| Crystal | Symmetry | Theory | Result |
|---|---|---|---|
| CrAgRbO4 | P31c | r2SCAN | cell volume per atom 18.3 Å^3/atom |
| UAgCsTe3 | Cmcm | r²SCAN+rVV10 | distance between the nearest silver and tellurium atoms 2.77 Å; distance between the nearest uranium and tellurium atoms 3.07 Å; distance between the nearest cesium and tellurium atoms 3.80 Å |
| Rh5Ru | Cmmm | r2SCAN | ruthenium 4d density of states at the Fermi energy per eV per ruthenium atom 1.31; rhodium 4d density of states at the Fermi energy per eV per rhodium atom 0.99 |
| Al2Se3 (aluminum selenide) | P3m1 | r²SCAN+SOC | valence-band spin-splitting energy 0.00 meV; spin-orbit-induced spin splitting in the conduction band 0.00 meV |
| Ag5Al4 | P-1 | r2SCAN | cell volume per atom 16.4 Å^3/atom |
| BeB2H6 | Ibam | r²SCAN+rVV10 shifted to the HSE06 gap | a-axis refractive index at 589 nm 1.64; index of refraction for b-polarized light (589 nm) 1.69; refractive index n in the crystallographic c direction at λ = 589 nm 1.79 |
| Ga3FeSc3Ge2 | P-62m | r2SCAN | distance between the nearest iron and gallium atoms 2.52 Å; distance between the nearest gallium and germanium atoms 2.62 Å; distance between the nearest scandium and iron atoms 2.69 Å |
| Na3SrB5O10 | P-1 | r2SCAN | Bader partial charge averaged over Na sites 0.89 e; Bader partial charge averaged over Sr sites 1.67 e; Bader partial charge averaged over B sites 2.41 e; Bader partial charge averaged over O sites -1.64 e |
| Zn13Pd2 | C2/m | r2SCAN | unscreened Drude plasma energy 5.85 eV; lowest of the three principal unscreened plasma energies 4.73 eV; lowest plasmon energy 13.02 eV; −ε_1/ε_2 at 633 nm 0.61; solar absorptance at zero transmittance 27 %; luminous transmittance T_lum for a 10 nm thin film 17 % |
| Rb3Np2VS6 | C2/m | r²SCAN+rVV10 | unsigned on-site spin magnetic moment (Np, w/ SOC) 3.22 μ_B; unsigned on-site spin magnetic moment (V, w/ SOC) 2.39 μ_B; net spin moment with SOC 9.73 μB per formula unit |
| Ga4RhRu2Sc | R-3m | r2SCAN | real dielectric function ε_1(633 nm) 2.9; imaginary permittivity ε″ at 633 nm 20 |
| Sc2Cs2Sb2O7 | P-3m1 | r2SCAN | Bader partial charge averaged over Cs sites 0.86 e; Bader partial charge averaged over Sc sites 2.04 e; Bader partial charge averaged over Sb sites 1.81 e; Bader partial charge averaged over O sites -1.35 e |